La2RhP (space group Amm2) | r²SCAN | interband contribution to ε2 at 3 eV 14 | interband contribution to ε2 at 5 eV 9.0